Simulation summary

r²SCAN gives Li2LaAlO4 (lithium lanthanum aluminum oxide) (I-42m, no. 121) (+0.8% biaxial strain in the (110) plane) an ε(0) of 13.8.
rVV10 predicts that ZrPt2SSe5 (Cm, no. 8) has an orientationally averaged effective hole mass (harmonic average) of 0.494 m_0.
GGA-PBEsol predicts that Ag5BrI4 (I4/mmm, no. 139) (remark: doubtful: two programs disagree under PBEsol) has a birefringence (ne − no) of 0.004.
HSE predicts that AuRhIn2 intermetallic (P4/mmm, no. 123) (on the lattice of IrRhIn2) has a calculated bandgap of 0.00 eV.
HISS predicts that CaMnF6 (calcium manganese fluoride) (R-3, no. 148) (+1.5% biaxial strain in the (0001) plane) has a calculated bandgap of 6.80 eV.
HISS predicts that NbIrZn (P-6m2) (remark: without LO-TO splitting) has a highest phonon wavenumber at q = 0 (without LO–TO splitting) of 264 1/cm.
r²SCAN gives Sc4Bi3Te (scandium bismuth telluride) (Cmmm, no. 65) an enthalpy of formation of -0.98 eV per atom.
GGA-PBEsol predicts that Nb2Ir3Pt3 intermetallic (Fmmm, no. 69) has an enthalpy of formation of -0.58 eV per atom.